1. Al diffusion along the Σ11 (113)[1-10] symmetric tilt grain boundary in bcc Mo: DFT (r2SCAN) (remark: this method missed its lab check) E(substitutional Al) − E(most stable Al state there) 0.00 eV, substitutional aluminum–molybdenum vacancy pair energy relative to the most stable aluminum state there 1.26 eV, energy of interstitial or interstitialcy Al above the most favourable Al configuration there 0.99 eV
2. Al diffusion along the Mo(110)/Ta-terminated WC-type TaN(0001) coincidence interface, matched at 15:14 surface cells, rotated by 0.4°, TaN strained by 1.4% and -0.7%: DFT (r2SCAN) (remark: this method missed its lab check; an idealized interface) E(substitutional Al) − E(most stable Al state there) 0.00 eV, substitutional aluminum–molybdenum vacancy pair energy relative to the most stable aluminum state there 2.80 eV
3. Al diffusion in the fcc Ir matrix, away from grain boundaries: DFT (PBEsol) (remark: the same calculation in r2SCAN missed its lab check) E(substitutional Al) − E(most stable Al state there) 0.00 eV, substitutional aluminum–iridium vacancy pair energy relative to the most stable aluminum state there 1.85 eV